First-principles data

[r2SCAN+D3(BJ)-ATM+SOC] Ba1 Se3 in C2/m (remark: doubtful: it includes the strain energy of another functional's geometry): energy relative to the P-421m structure = 96.96 meV/atom